r2SCAN run on diamond-cubic Ge, Ga–vacancy complex (GaGe–VGe), at the measured lattice, charge -1, atom: Ge with 3 Ge at 2.51 Å, 2.0 Å from the defect (remark: the ground state's spin is unsure) finished: ground-state partial charge on germanium from Bader analysis = 0.00 e, Δq_Bader(Ge) relative to the pristine bulk = 0.00 e